We ran HSE06 + SOC on free carriers (electrons) in YScO3 (yttrium scandate) [P63cm] and found that its largest ratio of power factor to scattering time at 300 K is 19 ×10¹⁰ W/(m K² s), its largest ratio of power factor to scattering time at 600 K is 38 ×10¹⁰ W/(m K² s) and its largest ratio of power factor to scattering time at 900 K is 56 ×10¹⁰ W/(m K² s).

When free carriers (electrons) in Sc2(CO3)3 (scandium carbonate) [I213] is calculated with HSE06 + SOC (remark: The electrons are so heavy that they may hop rather than move in bands, which the calculation assumes), the largest ratio of power factor to scattering time at 300 K is 12 ×10¹⁰ W/(m K² s), the largest ratio of power factor to scattering time at 600 K is 12 ×10¹⁰ W/(m K² s) and the largest ratio of power factor to scattering time at 900 K is 10 ×10¹⁰ W/(m K² s).

When free carriers (electrons) in C2H2N8O3Pb [C2/c] is calculated with HSE06 + SOC, the largest ratio of power factor to scattering time at 300 K is 8.5 ×10¹⁰ W/(m K² s), the largest ratio of power factor to scattering time at 600 K is 12 ×10¹⁰ W/(m K² s) and the largest ratio of power factor to scattering time at 900 K is 12 ×10¹⁰ W/(m K² s).

When free carriers (electrons) in Ca2MoO6Zn [P21/c] is calculated with r2SCAN + SOC, the largest ratio of power factor to scattering time at 300 K is 9.5 ×10¹⁰ W/(m K² s), the largest ratio of power factor to scattering time at 600 K is 15 ×10¹⁰ W/(m K² s) and the largest ratio of power factor to scattering time at 900 K is 15 ×10¹⁰ W/(m K² s).

When free carriers (electrons) in LaRhO3 (lanthanum rhodate) [Pnma] is calculated with r2SCAN + SOC (remark: The undoped crystal's own electrons and holes change the coefficient by 10 μV/K or more up to 10¹⁸ per cm³ at 600 K and up to 10¹⁹ at 900 K, and the second set's often at heavier doping and lower temperature too. Those values hang on the gap, and on giving electrons and holes the same relaxation time. r2SCAN usually makes a gap too narrow. HSE06 gives these bands a gap of 2.12 eV), the largest ratio of power factor to scattering time at 300 K is 30 ×10¹⁰ W/(m K² s), the largest ratio of power factor to scattering time at 600 K is 64 ×10¹⁰ W/(m K² s) and the largest ratio of power factor to scattering time at 900 K is 88 ×10¹⁰ W/(m K² s).

When free carriers (electrons) in Cu2HgSe2SiTe2 [C2] is calculated with HSE06 + SOC, the maximum PF/τ at 300 K with a Seebeck coefficient of at least 100 μV/K in magnitude is 2.0 ×10¹⁰ W/(m K² s) and the maximum PF/τ at 600 K with a Seebeck coefficient of at least 100 μV/K in magnitude is 14 ×10¹⁰ W/(m K² s).

When hole carriers in Na2HPO4 (disodium hydrogen phosphate) [P21/c] is calculated with r2SCAN + SOC (remark: The holes are so heavy that they may hop rather than move in bands, which the calculation assumes), the largest ratio of power factor to scattering time at 300 K is 6.1 ×10¹⁰ W/(m K² s), the largest ratio of power factor to scattering time at 600 K is 5.1 ×10¹⁰ W/(m K² s) and the largest ratio of power factor to scattering time at 900 K is 4.5 ×10¹⁰ W/(m K² s).

We ran r2SCAN + SOC on holes in Cu2BeSiSe4 [I-42m] (remark: The undoped crystal's own electrons and holes change the coefficient by 10 μV/K or more up to 10¹⁸ per cm³ at 900 K, and the second set's often at heavier doping and lower temperature too. Those values hang on the gap, and on giving electrons and holes the same relaxation time. r2SCAN usually makes a gap too narrow. HSE06 gives these bands a gap of 1.63 eV) and found that its largest ratio of power factor to scattering time at 300 K is 8.9 ×10¹⁰ W/(m K² s), its largest ratio of power factor to scattering time at 600 K is 33 ×10¹⁰ W/(m K² s) and its largest ratio of power factor to scattering time at 900 K is 58 ×10¹⁰ W/(m K² s).

When holes in Bi6SeO12 [R-3] is calculated with r2SCAN + SOC, the largest ratio of power factor to scattering time at 300 K is 16 ×10¹⁰ W/(m K² s), the largest ratio of power factor to scattering time at 600 K is 28 ×10¹⁰ W/(m K² s) and the largest ratio of power factor to scattering time at 900 K is 32 ×10¹⁰ W/(m K² s).

When hole carriers in Ag2CdSSe3Sn [Cm] is calculated with r2SCAN + SOC (remark: The undoped crystal's own electrons and holes change the coefficient by 10 μV/K or more up to 10¹⁹ per cm³ at 600 K and up to 10²⁰ at 900 K, and the second set's often at heavier doping and lower temperature too. Those values, of which some even have their sign reversed, hang on the gap, and on giving electrons and holes the same relaxation time. r2SCAN usually makes a gap too narrow. HSE06 gives these bands a gap of 0.81 eV), the largest ratio of power factor to scattering time at 300 K is 15 ×10¹⁰ W/(m K² s), the largest ratio of power factor to scattering time at 600 K is 41 ×10¹⁰ W/(m K² s) and the largest ratio of power factor to scattering time at 900 K is 63 ×10¹⁰ W/(m K² s).

When electrons in CuNbO3 [P21/c] is calculated with r2SCAN + SOC (remark: The undoped crystal's own electrons and holes change the coefficient by 10 μV/K or more up to 10¹⁸ per cm³ at 600 K and up to 10¹⁹ at 900 K, and the second set's often at heavier doping and lower temperature too. Those values hang on the gap, and on giving electrons and holes the same relaxation time. r2SCAN usually makes a gap too narrow. HSE06 gives these bands a gap of 1.80 eV), the largest ratio of power factor to scattering time at 300 K is 15 ×10¹⁰ W/(m K² s), the largest ratio of power factor to scattering time at 600 K is 43 ×10¹⁰ W/(m K² s) and the largest ratio of power factor to scattering time at 900 K is 67 ×10¹⁰ W/(m K² s).

We ran HSE06 + SOC on hole carriers in As2Se3 (arsenic triselenide) [R-3m] and found that its largest ratio of power factor to scattering time at 300 K is 25 ×10¹⁰ W/(m K² s), its largest ratio of power factor to scattering time at 600 K is 59 ×10¹⁰ W/(m K² s) and its largest ratio of power factor to scattering time at 900 K is 88 ×10¹⁰ W/(m K² s).